Simulation summary

compound; symmetry; case; functional; result
TiRu2RhAl2; Cmmm; -; r2SCAN; lowest optical phonon at the zone centre (negative if imaginary) 136.3 cm⁻¹
Cs2TiBr5I; No. 107; -1% (110) biaxial strain; r2SCAN; "lowest optical phonon at the zone centre (negative if imaginary) 29.29 cm⁻¹; mean electronic relative permittivity 3.797; long-wavelength refractive index (mean over directions) 1.949"
ordered Hf0.5Ti0.5Ge2; No. 38; biaxially strained by +2.4% in the (001) plane, cell otherwise fixed; r2SCAN; lowest optical phonon at the zone centre (negative if imaginary) 81.97 cm⁻¹
IrPt3Rh4 intermetallic; No. 166; at a pressure of 4.5 GPa; HSE06; lowest optical phonon at the zone centre (negative if imaginary) 111.6 cm⁻¹
Sc2CSb; No. 194; -; r2SCAN; lowest optical phonon at the zone centre (negative if imaginary) 60.33 cm⁻¹
iridium tin telluride IrSnTe4; No. 12; -; PET-OMAD-S (machine-learned potential); lowest optical phonon at the zone centre (negative if imaginary) 51.90 cm⁻¹
Ag2In intermetallic; No. 63; -0.75% (001) biaxial strain; HSE06; lowest optical phonon at the zone centre (negative if imaginary) 57.00 cm⁻¹
CsCl-type CoGa; -; [001]–[110] shear strain: +4.5%; AM05; lowest optical phonon at the zone centre (negative if imaginary) 221.5 cm⁻¹
indium strontium fluoride In2SrF4; No. 139; -; vdW-DF2; lowest optical phonon at the zone centre (negative if imaginary) 49.51 cm⁻¹
Mg4Rh3Ni intermetallic; No. 166; -; PBEsol; "lowest optical phonon at the zone centre (negative if imaginary) 101.1 cm⁻¹; resistivity from phonons at 300 K (in the basal plane) 5.359 μΩ cm; resistivity from phonons at 300 K (along c) 5.386 μΩ cm; electron-phonon coupling constant λ 0.157; electrons' mean free path at 300 K 17.78 nm"
ordered BaS0.25Se0.75; No. 166; -; r2SCAN+D4; "lowest optical phonon at the zone centre (negative if imaginary) 50.08 cm⁻¹; mean electronic relative permittivity 4.688; long-wavelength refractive index (mean over directions) 2.165; birefringence (extraordinary less ordinary index) -0.001"
YSF; No. 187; -; PBEsol; "lowest optical phonon at the zone centre (negative if imaginary) 163.1 cm⁻¹; mean lattice thermal conductivity at 300 K 7.986 W/(m K); lattice thermal conductivity across the c axis at 300 K 8.010 W/(m K); lattice thermal conductivity along the c axis at 300 K 7.938 W/(m K); mean lattice thermal conductivity at 300 K with a single isotope of each element 7.999 W/(m K)"